Computed values

Sc2S (P63mc) | GGA-PBEsol (remark: doubtful) | phonon contribution to the basal-plane electrical resistivity at 300 K: 104.0 μΩ-cm | c-axis electron-phonon resistivity at 300 K: 99.75 μΩ-cm | electron-phonon coupling strength λ: 0.607 | mean free path le of conduction electrons at 300 K: 4.135 nm
LaSi2Al2 (I4/mmm) | r²SCAN | phonon contribution to the basal-plane electrical resistivity at 300 K: 37.46 μΩ-cm | c-axis electron-phonon resistivity at 300 K: 24.16 μΩ-cm | electron-phonon coupling strength λ: 0.923 | mean free path le of conduction electrons at 300 K: 4.876 nm